Relaxed structures from a DFT study of C on Si's site near the interface of nitrided SiO2 on 4H-SiC(11-20)

They can include metastable forms and reference structures, such as a clean host or a free molecule. Learned potentials proposed many of the starting structures, and made any amorphous part.

A periodic cell (C69H4N12O60Si106, charge -1, net moment 1 μB), relaxed in HSE06:
251
Lattice="10.6618 0 0 0 10.0772 0 0.2082 1.0451 27.3764" pbc="T T T"
Si 2.625 0.176 0.619
C 2.714 2.138 0.582
Si 8.002 0.411 0.742
Si 0.942 2.89 0.655
Si 9.947 5.395 0.697
Si 6.191 7.823 0.731
C 6.291 9.697 0.716
Si 6.254 2.86 0.803
Si 4.583 5.292 0.804
Si 0.932 7.85 0.787
N 7.838 2.158 0.921
N 6.203 4.611 0.914
N 0.869 4.651 0.867
N 4.621 7.042 0.925
N 10.008 7.143 0.912
N 0.998 9.611 0.864
C 0.029 2.134 2.137
C 8.926 4.674 2.129
C 3.609 9.665 2.14
Si 0.066 0.245 2.182
Si 5.365 0.269 2.215
Si 3.571 2.75 2.219
Si 8.899 2.783 2.186
C 3.573 4.648 2.235
Si 1.81 5.28 2.219
Si 7.156 5.29 2.213
C 1.87 7.16 2.23
C 7.2 7.177 2.162
Si 3.641 7.758 2.225
Si 8.975 7.804 2.193
C 8.953 9.707 2.161
C 5.334 2.151 2.256
Si 2.706 0.224 3.724
Si 8.056 0.254 3.738
C 2.68 2.123 3.733
C 8.051 2.157 3.75
Si 0.906 2.759 3.727
Si 9.813 5.29 3.733
Si 6.29 7.804 3.743
C 0.926 9.693 3.743
C 6.274 9.697 3.734
Si 6.26 2.773 3.772
C 0.925 4.652 3.753
C 6.276 4.667 3.765
Si 4.486 5.281 3.776
C 4.511 7.181 3.776
C 9.824 7.19 3.753
Si 0.95 7.801 3.765
Si 0.045 0.246 5.286
Si 5.376 0.244 5.279
C 5.366 2.139 5.287
C 10.698 2.141 5.267
Si 3.587 2.756 5.283
Si 8.926 2.767 5.289
C 3.595 4.646 5.294
C 8.929 4.657 5.27
Si 1.82 5.282 5.292
Si 7.155 5.289 5.297
C 1.835 7.178 5.292
C 7.167 7.183 5.277
Si 3.611 7.804 5.303
Si 8.941 7.806 5.289
C 3.599 9.692 5.272
C 8.929 9.695 5.269
C 2.702 2.138 6.817
C 8.031 2.141 6.813
Si 0.93 2.768 6.807
Si 6.255 2.764 6.824
C 0.937 4.658 6.819
C 6.263 4.654 6.822
Si 4.486 5.283 6.833
Si 9.825 5.287 6.813
C 4.492 7.18 6.833
C 9.833 7.178 6.81
Si 0.943 7.806 6.831
Si 6.268 7.804 6.818
C 0.932 9.691 6.817
C 6.25 9.691 6.811
Si 2.701 10.321 6.829
Si 8.031 10.323 6.809
C 5.362 2.139 8.344
C 10.698 2.139 8.317
C 8.934 4.65 8.34
C 7.171 7.174 8.332
Si 8.945 7.798 8.345
C 8.927 9.684 8.318
Si 3.589 2.759 8.367
Si 8.927 2.763 8.351
C 3.596 4.652 8.358
Si 1.82 5.29 8.368
Si 7.162 5.284 8.354
C 1.824 7.202 8.371
Si 3.604 7.805 8.381
C 3.563 9.693 8.383
Si 5.357 10.321 8.36
Si 10.69 10.33 8.358
C 2.704 2.133 9.905
C 8.023 2.133 9.867
Si 0.917 2.725 9.871
Si 6.259 2.76 9.876
C 0.934 4.621 9.883
C 6.278 4.652 9.884
Si 4.502 5.276 9.893
Si 9.832 5.267 9.884
C 4.523 7.169 9.895
C 9.85 7.159 9.859
Si 0.934 7.838 9.93
Si 6.3 7.798 9.876
C 6.279 9.683 9.86
Si 8.062 10.323 9.861
C 0.808 9.772 9.993
Si 2.66 10.32 9.964
C 10.478 10.464 10.989
C 10.656 1.908 11.312
C 9.124 9.771 11.33
C 5.389 2.13 11.399
Si 8.924 2.706 11.413
C 3.627 4.634 11.417
C 8.947 4.606 11.413
Si 1.837 5.246 11.415
Si 7.185 5.281 11.416
C 1.858 7.162 11.41
C 7.238 7.196 11.383
Si 3.639 7.78 11.444
Si 9.047 7.833 11.4
Si 5.409 10.304 11.402
Si 3.595 2.735 11.453
C 3.618 9.671 11.459
Si 0.884 2.548 12.936
Si 6.28 2.743 12.947
C 0.936 4.511 12.913
Si 9.877 5.243 12.921
C 9.937 7.132 12.92
Si 6.368 7.779 12.94
C 6.387 9.673 12.897
Si 8.191 10.286 12.942
C 2.69 2.072 13.016
C 8.049 2.107 12.999
C 6.295 4.637 12.984
Si 4.505 5.255 12.971
C 4.601 7.138 12.985
Si 1.043 7.795 13.008
Si 2.727 10.256 13.054
C 1.102 9.559 13.327
N 5.265 2.1 14.221
N 2.087 6.978 14.193
N 7.363 7.107 14.235
N 10.591 1.942 14.292
N 3.529 4.549 14.273
N 9.051 9.534 14.298
Si 5.451 10.417 14.341
Si 3.673 2.806 14.428
Si 1.91 5.269 14.35
Si 7.273 5.356 14.429
Si 8.98 7.785 14.38
Si 9.033 2.725 14.492
C 9.022 4.633 14.51
Si 3.629 7.761 14.454
C 3.789 9.628 14.48
Si 10.664 10.252 14.559
H 3.28 9.989 15.383
O 6.459 10.135 15.569
O 0.937 5.078 15.673
O 9.683 7.074 15.696
H 8.435 2.243 15.755
O 6.489 4.93 15.783
Si 10.013 5.467 15.862
O 4.205 7.253 15.894
O 3.186 2.473 15.97
O 0.336 9.928 16.175
O 4.174 4.643 17.097
Si 6.434 9.992 17.142
Si 5.751 5.026 17.192
Si 3.356 3.282 17.373
O 9.584 5.063 17.379
Si 4.653 7.568 17.402
O 5.168 9.089 17.569
O 7.793 9.313 17.627
O 6.427 1.371 17.796
O 5.838 6.528 17.771
Si 0.503 9.972 17.771
O 1.923 3.536 18.05
O 0.378 1.429 18.235
O 6.422 3.97 18.21
O 1.939 9.429 18.302
O 3.442 7.344 18.45
O 4.234 2.48 18.486
Si 5.838 2.548 18.692
O 10.08 9.139 18.664
Si 0.964 2.681 19.027
Si 9.897 5.049 18.954
Si 8.523 9.286 19.054
O 0.452 6.067 19.307
Si 2.757 8.5 19.337
O 10.353 3.58 19.443
O 8.636 5.518 19.872
O 7.872 8.043 19.855
O 8.254 10.6 19.972
O 3.959 9.303 20.062
O 6.298 2.344 20.215
O 1.834 2.233 20.311
O 1.821 7.888 20.517
Si 0.673 6.787 20.739
Si 8.444 6.861 20.771
Si 7.191 1.227 20.967
O 9.912 7.393 21.239
Si 4.557 9.782 21.473
O 6.132 10.176 21.474
O 3.727 1.029 21.845
Si 2.359 1.859 21.767
O 1.03 5.705 21.9
O 7.484 6.6 22.037
O 8.036 1.986 22.127
O 1.173 1.01 22.489
O 4.311 8.593 22.54
O 2.69 3.17 22.661
O 9.664 4.133 22.667
O 6.986 4.224 22.972
Si 8.312 3.288 23.051
Si 10.836 5.165 23.166
Si 6.843 5.805 23.302
O 5.31 6.324 23.562
Si 4.938 7.898 23.848
O 10.188 6.376 23.989
O 6.39 8.541 24.075
Si 1.021 10.866 24.081
Si 2.32 3.405 24.213
O 1.199 4.546 24.24
O 1.904 9.609 24.535
O 10.136 10.738 24.454
O 8.575 2.789 24.575
O 7.697 5.998 24.674
O 1.647 2.076 24.837
O 7.561 10.527 25.023
O 3.592 3.767 25.118
Si 9.102 6.67 25.127
O 3.996 8.242 25.133
O 8.882 8.267 25.063
Si 8.889 1.342 25.205
Si 7.428 8.941 25.215
Si 2.842 9.189 25.78
Si 4.036 4.005 26.649
O 9.541 6.138 26.589
O 6.902 8.416 26.639
O 3.383 10.502 26.629
O 9.152 1.333 26.79
O 5.585 3.485 26.849
H 0.418 3.632 26.789
O 1.88 8.385 26.802
O 4.107 5.63 26.87
H 5.96 11.086 27.202

A periodic cell (C69H4N12O60Si106, charge -2), relaxed in HSE06:
251
Lattice="10.6618 0 0 0 10.0772 0 0.2082 1.0451 27.3764" pbc="T T T"
Si 2.623 0.178 0.626
C 2.712 2.14 0.584
Si 8 0.413 0.748
Si 0.939 2.893 0.661
Si 9.946 5.397 0.704
Si 6.189 7.825 0.738
C 6.289 9.699 0.717
Si 6.252 2.862 0.808
Si 4.582 5.294 0.81
Si 0.93 7.852 0.793
N 7.837 2.16 0.918
N 6.202 4.613 0.914
N 0.869 4.654 0.866
N 4.619 7.045 0.923
N 10.005 7.145 0.91
N 0.995 9.614 0.861
C 0.026 2.136 2.136
C 8.924 4.676 2.129
C 3.607 9.667 2.14
Si 0.064 0.246 2.189
Si 5.362 0.271 2.22
Si 3.569 2.752 2.227
Si 8.898 2.784 2.19
C 3.572 4.65 2.236
Si 1.808 5.282 2.225
Si 7.154 5.292 2.218
C 1.869 7.162 2.23
C 7.199 7.178 2.163
Si 3.639 7.76 2.231
Si 8.974 7.807 2.198
C 8.951 9.709 2.159
C 5.332 2.153 2.256
Si 2.701 0.225 3.733
Si 8.055 0.256 3.743
C 2.677 2.125 3.734
C 8.048 2.159 3.748
Si 0.903 2.76 3.734
Si 9.813 5.292 3.739
Si 6.289 7.807 3.75
C 0.921 9.697 3.742
C 6.271 9.699 3.733
Si 6.258 2.774 3.777
C 0.924 4.654 3.753
C 6.274 4.668 3.765
Si 4.485 5.283 3.782
C 4.509 7.184 3.776
C 9.822 7.192 3.752
Si 0.948 7.806 3.773
Si 0.045 0.246 5.305
Si 5.37 0.245 5.286
C 5.364 2.14 5.285
C 10.695 2.143 5.264
Si 3.584 2.756 5.29
Si 8.925 2.766 5.295
C 3.593 4.648 5.293
C 8.928 4.657 5.269
Si 1.818 5.289 5.297
Si 7.155 5.291 5.302
C 1.832 7.183 5.293
C 7.167 7.184 5.276
Si 3.607 7.808 5.309
Si 8.941 7.811 5.296
C 3.593 9.695 5.273
C 8.927 9.697 5.264
C 2.701 2.139 6.816
C 8.029 2.139 6.812
Si 0.929 2.767 6.81
Si 6.256 2.762 6.828
C 0.938 4.659 6.815
C 6.263 4.653 6.821
Si 4.486 5.284 6.837
Si 9.828 5.29 6.816
C 4.492 7.18 6.831
C 9.834 7.176 6.807
Si 0.938 7.829 6.84
Si 6.268 7.807 6.823
C 0.913 9.706 6.832
C 6.246 9.693 6.806
Si 2.68 10.319 6.84
Si 8.03 10.316 6.813
C 5.359 2.139 8.341
C 10.7 2.155 8.313
C 8.933 4.653 8.338
C 7.169 7.17 8.331
Si 8.943 7.799 8.344
C 8.91 9.663 8.3
Si 3.586 2.755 8.371
Si 8.93 2.764 8.356
C 3.596 4.651 8.356
Si 1.821 5.296 8.365
Si 7.161 5.285 8.357
C 1.827 7.2 8.366
Si 3.602 7.81 8.383
C 3.566 9.694 8.379
Si 5.358 10.319 8.365
Si 10.644 10.356 8.466
C 2.701 2.126 9.905
C 8.017 2.138 9.863
Si 0.913 2.738 9.866
Si 6.26 2.756 9.875
C 0.94 4.63 9.877
C 6.275 4.649 9.883
Si 4.503 5.276 9.892
Si 9.835 5.273 9.883
C 4.525 7.169 9.893
C 9.854 7.161 9.858
Si 0.946 7.841 9.931
Si 6.303 7.812 9.875
C 6.289 9.691 9.852
Si 8.125 10.331 9.865
C 0.849 9.738 9.983
Si 2.659 10.305 9.967
C 10.348 0.455 10.736
C 10.644 1.913 11.281
C 9.103 9.744 11.334
C 5.391 2.125 11.398
Si 3.596 2.725 11.448
Si 8.928 2.711 11.399
C 3.629 4.626 11.415
C 8.944 4.611 11.41
Si 1.839 5.242 11.413
Si 7.185 5.282 11.411
C 1.863 7.151 11.414
C 7.236 7.191 11.38
Si 3.64 7.779 11.442
Si 9.047 7.839 11.4
Si 5.421 10.296 11.393
C 3.632 9.667 11.463
Si 0.876 2.513 12.91
Si 6.287 2.734 12.941
C 0.936 4.494 12.907
Si 9.882 5.236 12.913
C 9.942 7.122 12.92
Si 6.372 7.776 12.935
C 6.394 9.668 12.898
Si 8.206 10.269 12.93
C 2.692 2.06 13.013
C 8.055 2.098 12.991
C 6.297 4.63 12.982
Si 4.507 5.248 12.966
C 4.606 7.13 12.986
Si 1.045 7.791 13.006
Si 2.731 10.244 13.051
C 1.114 9.546 13.344
N 5.271 2.095 14.221
N 2.091 6.963 14.195
N 7.367 7.101 14.234
N 10.594 1.932 14.293
N 3.533 4.538 14.272
Si 1.91 5.254 14.338
N 9.053 9.528 14.313
Si 5.456 10.41 14.332
Si 3.674 2.794 14.414
Si 7.279 5.351 14.418
Si 3.629 7.753 14.447
Si 8.987 7.78 14.375
Si 9.036 2.712 14.48
C 9.024 4.623 14.505
C 3.799 9.619 14.482
Si 10.668 10.242 14.551
H 3.284 9.981 15.38
O 6.459 10.136 15.573
H 8.438 2.239 15.749
O 0.94 5.066 15.671
O 9.683 7.064 15.699
O 6.497 4.929 15.782
Si 10.016 5.458 15.848
O 4.204 7.248 15.899
O 3.19 2.464 15.967
O 0.332 9.932 16.187
O 4.176 4.639 17.1
Si 6.436 9.988 17.139
Si 5.754 5.023 17.184
Si 3.358 3.276 17.361
O 9.592 5.057 17.376
Si 4.656 7.563 17.399
O 5.175 9.082 17.58
O 7.796 9.31 17.632
O 6.43 1.36 17.812
O 5.837 6.52 17.778
Si 0.502 9.972 17.773
O 1.927 3.532 18.049
O 6.422 3.966 18.209
O 0.376 1.425 18.26
O 1.938 9.431 18.313
O 4.233 2.477 18.483
O 3.448 7.344 18.458
Si 5.836 2.546 18.688
O 10.083 9.139 18.679
Si 9.903 5.051 18.946
Si 0.97 2.684 19.029
Si 8.524 9.288 19.055
O 0.456 6.073 19.306
Si 2.761 8.501 19.338
O 10.364 3.588 19.452
O 8.644 5.522 19.87
O 7.873 8.049 19.864
O 8.254 10.602 19.977
O 3.958 9.31 20.067
O 6.293 2.348 20.218
O 1.842 2.245 20.319
O 1.828 7.887 20.524
Si 0.676 6.789 20.738
Si 8.449 6.862 20.77
Si 7.188 1.232 20.965
O 9.916 7.393 21.242
Si 4.558 9.787 21.477
O 6.132 10.181 21.48
Si 2.362 1.865 21.773
O 3.73 1.033 21.855
O 1.03 5.706 21.901
O 7.488 6.598 22.036
O 8.033 1.992 22.126
O 1.175 1.017 22.493
O 4.312 8.595 22.543
O 2.694 3.175 22.669
O 9.661 4.138 22.668
O 6.984 4.227 22.974
Si 8.31 3.291 23.052
Si 10.835 5.169 23.167
Si 6.845 5.809 23.303
O 5.311 6.328 23.561
Si 4.937 7.902 23.852
O 10.187 6.38 23.989
O 6.39 8.542 24.077
Si 1.022 10.871 24.085
Si 2.321 3.41 24.221
O 1.196 4.549 24.24
O 1.904 9.613 24.535
O 10.135 10.745 24.452
O 8.574 2.792 24.574
O 7.699 6.001 24.674
O 1.646 2.081 24.84
O 7.561 10.529 25.013
O 3.591 3.775 25.123
Si 9.104 6.674 25.131
O 3.993 8.246 25.132
O 8.881 8.271 25.061
Si 8.887 1.345 25.207
Si 7.427 8.945 25.219
Si 2.839 9.193 25.787
O 9.543 6.141 26.589
O 6.901 8.422 26.639
O 3.381 10.507 26.627
Si 4.034 4.009 26.658
O 9.147 1.333 26.789
O 5.584 3.489 26.849
H 0.421 3.637 26.79
O 1.874 8.389 26.801
O 4.107 5.635 26.871
H 5.957 11.089 27.204

A periodic cell (C69H4N12O60Si106, charge +2), relaxed in HSE06:
251
Lattice="10.6618 0 0 0 10.0772 0 0.2082 1.0451 27.3764" pbc="T T T"
Si 2.633 0.186 0.606
C 2.725 2.146 0.579
Si 0.955 2.899 0.641
Si 8.014 0.418 0.726
Si 9.955 5.402 0.681
Si 6.2 7.832 0.719
C 6.302 9.705 0.712
Si 6.267 2.87 0.788
Si 4.594 5.302 0.79
Si 0.937 7.859 0.782
N 7.849 2.164 0.924
N 6.213 4.619 0.915
N 0.877 4.658 0.869
N 4.633 7.05 0.932
N 10.017 7.149 0.917
N 1.008 9.62 0.875
C 0.041 2.144 2.139
C 8.937 4.684 2.129
C 3.619 9.675 2.141
Si 0.074 0.257 2.174
Si 5.375 0.28 2.2
Si 3.583 2.76 2.201
Si 8.913 2.793 2.172
C 3.584 4.657 2.232
Si 1.822 5.29 2.204
Si 7.169 5.301 2.199
C 1.879 7.17 2.235
C 7.21 7.187 2.164
Si 3.65 7.769 2.214
Si 8.983 7.814 2.181
C 8.963 9.716 2.162
C 5.347 2.161 2.254
Si 2.72 0.236 3.707
Si 8.068 0.266 3.72
C 2.693 2.134 3.732
Si 0.921 2.77 3.71
Si 9.825 5.299 3.715
Si 6.302 7.814 3.727
C 6.288 9.706 3.734
C 8.064 2.166 3.751
Si 6.274 2.784 3.754
C 0.937 4.662 3.754
C 6.287 4.677 3.764
Si 4.499 5.292 3.757
C 4.522 7.192 3.778
C 9.836 7.199 3.754
Si 0.96 7.809 3.754
C 0.94 9.702 3.754
Si 0.056 0.261 5.272
Si 5.39 0.257 5.259
C 0.051 2.152 5.271
C 5.381 2.15 5.286
Si 3.604 2.77 5.258
Si 8.94 2.78 5.271
C 3.608 4.659 5.292
C 8.942 4.668 5.271
Si 1.834 5.293 5.273
Si 7.168 5.301 5.279
C 1.848 7.189 5.299
C 7.179 7.194 5.279
Si 3.624 7.815 5.287
Si 8.952 7.815 5.272
C 3.613 9.703 5.273
C 8.944 9.704 5.274
Si 2.727 0.262 6.804
Si 8.04 0.259 6.783
C 2.719 2.152 6.814
C 8.046 2.151 6.817
Si 0.95 2.784 6.783
Si 6.271 2.779 6.801
C 0.95 4.671 6.823
C 6.277 4.667 6.823
Si 4.501 5.298 6.81
Si 9.838 5.297 6.793
C 4.504 7.194 6.838
C 9.846 7.189 6.812
Si 0.957 7.808 6.818
Si 6.281 7.813 6.8
C 0.956 9.698 6.841
C 6.265 9.702 6.814
C 5.381 2.154 8.344
C 10.713 2.151 8.322
Si 3.613 2.784 8.333
Si 8.937 2.784 8.329
C 8.947 4.662 8.341
Si 7.173 5.296 8.336
C 7.184 7.187 8.335
Si 8.955 7.797 8.324
C 8.945 9.693 8.328
Si 5.382 10.34 8.338
Si 10.683 10.36 8.305
C 3.612 4.672 8.357
Si 1.835 5.297 8.351
C 1.836 7.216 8.386
Si 3.622 7.815 8.366
C 3.582 9.706 8.384
Si 0.952 2.738 9.845
Si 8.066 10.354 9.819
C 8.039 2.147 9.873
C 2.728 2.159 9.894
Si 6.269 2.783 9.859
C 0.943 4.625 9.889
C 6.293 4.669 9.888
Si 4.519 5.295 9.873
Si 9.837 5.265 9.87
C 4.541 7.189 9.901
C 9.857 7.159 9.859
Si 0.932 7.822 9.916
Si 6.322 7.802 9.867
C 6.312 9.692 9.87
Si 2.693 10.364 9.913
C 0.812 9.789 10.073
C 10.502 10.467 11.001
C 10.661 1.877 11.302
C 5.402 2.15 11.398
Si 8.909 2.719 11.424
Si 3.621 2.783 11.415
C 8.959 4.612 11.421
C 3.64 4.664 11.414
Si 1.85 5.243 11.402
Si 7.189 5.286 11.416
C 1.875 7.179 11.415
C 7.251 7.209 11.397
Si 3.666 7.778 11.439
Si 9.058 7.82 11.381
C 3.637 9.684 11.426
C 9.193 9.79 11.355
Si 5.441 10.331 11.381
Si 0.886 2.598 12.935
Si 6.271 2.76 12.949
C 0.931 4.518 12.911
Si 9.868 5.246 12.932
C 9.953 7.161 12.922
C 6.374 9.681 12.905
Si 2.773 10.377 12.902
C 2.686 2.126 12.98
C 8.047 2.127 13.019
C 6.298 4.649 12.997
Si 4.512 5.263 12.973
C 4.601 7.154 13.007
Si 1.083 7.674 13.02
Si 6.379 7.78 12.954
Si 8.19 10.327 12.962
C 1.299 9.513 13.544
N 5.23 2.08 14.207
N 2.075 6.933 14.225
N 7.386 7.122 14.242
N 10.602 1.94 14.27
N 3.526 4.552 14.268
N 9.124 9.552 14.273
Si 5.385 10.423 14.315
Si 1.9 5.221 14.384
Si 8.999 7.778 14.405
Si 3.661 2.824 14.452
Si 9.027 2.753 14.51
C 9.025 4.65 14.524
Si 7.267 5.365 14.459
Si 3.612 7.706 14.488
C 3.539 9.59 14.466
Si 10.649 10.317 14.718
H 3.151 9.986 15.41
O 6.243 9.968 15.574
O 0.927 5.037 15.685
O 9.73 7.081 15.693
H 8.472 2.225 15.773
O 6.464 4.943 15.786
Si 10.013 5.463 15.911
O 4.204 7.304 15.922
O 3.141 2.461 15.952
O 0.377 9.929 16.232
O 4.147 4.613 17.061
Si 5.722 5.001 17.213
Si 6.365 9.95 17.178
Si 3.322 3.263 17.39
O 9.554 5.059 17.392
Si 4.611 7.546 17.478
O 7.759 9.303 17.591
O 6.382 1.378 17.688
O 5.119 9.064 17.665
O 5.799 6.5 17.788
Si 0.5 9.959 17.875
O 1.882 3.511 18.031
O 6.399 3.934 18.195
O 0.346 1.421 18.265
O 1.935 9.417 18.35
O 4.21 2.444 18.462
O 3.371 7.301 18.466
O 10.036 9.097 18.644
Si 5.817 2.508 18.678
Si 9.861 5.043 18.991
Si 8.475 9.249 19.048
Si 0.943 2.678 19.064
O 0.41 6.069 19.311
O 10.323 3.57 19.445
Si 2.734 8.463 19.402
O 7.821 7.999 19.816
O 8.584 5.496 19.874
O 8.219 10.57 19.942
O 3.962 9.231 20.094
O 6.274 2.275 20.181
O 1.838 2.234 20.313
O 1.767 7.878 20.55
Si 0.622 6.772 20.764
Si 8.389 6.841 20.782
Si 7.175 1.188 20.977
O 9.856 7.383 21.232
Si 4.554 9.749 21.505
O 6.132 10.13 21.482
O 3.737 1.018 21.81
Si 2.369 1.849 21.777
O 0.99 5.674 21.891
O 7.429 6.586 22.037
O 8.02 1.97 22.108
O 1.185 0.994 22.485
O 4.289 8.579 22.578
O 2.704 3.16 22.659
O 9.643 4.109 22.652
Si 8.293 3.269 23.048
O 6.966 4.202 22.97
Si 10.815 5.13 23.171
Si 6.815 5.779 23.318
O 5.288 6.3 23.59
Si 4.932 7.875 23.876
O 10.176 6.348 23.985
O 6.388 8.519 24.08
Si 1.03 10.851 24.08
Si 2.323 3.392 24.21
O 1.185 4.515 24.235
O 10.144 10.725 24.45
O 1.913 9.593 24.535
O 8.565 2.77 24.567
O 7.687 5.976 24.677
O 1.666 2.056 24.836
O 7.566 10.511 25.032
O 3.592 3.771 25.114
Si 9.094 6.652 25.12
O 8.885 8.249 25.058
Si 8.894 1.327 25.196
O 4.008 8.229 25.169
Si 7.434 8.925 25.208
Si 2.848 9.184 25.781
Si 4.046 4.013 26.633
O 9.538 6.131 26.591
O 6.916 8.405 26.644
O 3.388 10.499 26.636
O 9.166 1.334 26.786
O 5.594 3.49 26.847
H 0.419 3.634 26.786
O 1.887 8.386 26.813
O 4.115 5.636 26.869
H 5.973 11.093 27.196
